Calculated properties

PET-OMat-S (machine-learned potential) gives KRbSe [No. 216] a longitudinal speed of sound in a polycrystal of 2.940 km/s, a transverse speed of sound in a polycrystal of 1.572 km/s and an elastic Debye temperature of 150.5 K. DFT (PBEsol) predicts that Co₂MoW₃ [No. 42] has a longitudinal speed of sound in a polycrystal of 5.773 km/s, a transverse speed of sound in a polycrystal of 3.114 km/s and an elastic Debye temperature of 431.9 K. DFT (PBEsol) predicts that PbZr₃O₈ [No. 215] (remark: doubtful: the cell is unstable against strain in DFT) has a longitudinal speed of sound in a polycrystal of 6.380 km/s, a transverse speed of sound in a polycrystal of 2.914 km/s and an elastic Debye temperature of 433.1 K. DFT (PBEsol) predicts that Al₃Pd₃Ag [No. 44] has a longitudinal speed of sound in a polycrystal of 4.793 km/s, a transverse speed of sound in a polycrystal of 2.104 km/s and an elastic Debye temperature of 287.6 K. DFT (PBEsol) predicts that Al₅InP₆ [No. 21] has a longitudinal speed of sound in a polycrystal of 7.032 km/s, a transverse speed of sound in a polycrystal of 3.886 km/s and an elastic Debye temperature of 465.9 K. DFT (PBEsol) predicts that Mo₄CaBaO₈ [No. 38] has a longitudinal speed of sound in a polycrystal of 6.823 km/s, a transverse speed of sound in a polycrystal of 3.638 km/s and an elastic Debye temperature of 534.1 K. DFT (PBEsol) gives NiRu₂Sc₃ [No. 65] a longitudinal speed of sound in a polycrystal of 5.730 km/s, a transverse speed of sound in a polycrystal of 3.022 km/s and an elastic Debye temperature of 402.2 K. MACE-MPA-0 (machine-learned potential) gives Ni₄TiSc [No. 216] a longitudinal speed of sound in a polycrystal of 6.125 km/s, a transverse speed of sound in a polycrystal of 3.129 km/s and an elastic Debye temperature of 443.0 K.